| Compound | Case | Method | Remark | Degree of diffuse electron scattering, 1 - p (0 when purely specular) | Δρ·d per surface, thick-film limit [μΩ cm nm] |
|---|---|---|---|---|---|
| hcp Ru(0001) with 7.9 O atoms per nm², deposited at random and annealed | mean of 2 samples, 101 Å² surface cell | r²SCAN + Boltzmann transport | this method missed its lab check | 0.791 | 5.66 |
| fcc Cu(100) with an ordered adlayer of one H atom per primitive surface cell | primitive surface cell | LAK + Boltzmann transport | the same calculation in r2SCAN missed its lab check; the layer's order was imposed; the layer has no moiré or disorder to scatter from | 0.022 | 0.25 |